- Al3InP4 [P-43m]: DFT-LDA (remark: doubtful: it includes the strain energy of another functional's geometry) ΔE_mix vs. F4̄3m AlP and F4̄3m InP 7.409 meV per atom